Computed values

TiN(111) ending in a complete oxygen layer at the would-be nitrogen sites, with every third O atom bonded to H, bis(cyclopentadienyl)ruthenium adsorbed, 0.93 nm² cell by r²SCAN+rVV10 → shortest distance from the molecule's Ru to the surface's H 2.69 Å, net Bader charge of the adsorbed molecule 0.03 e